Simulation summary

ordered Si₀.₅Sn₀.₅ (#194) / PBEsol / N(E) within ~0.2 eV of E_F: 0.498 states/eV per atom / mean carrier speed at the Fermi energy: 9.883 10⁵ m/s / structural energy difference relative to the P3̄m1 form: 100.9 meV atom⁻¹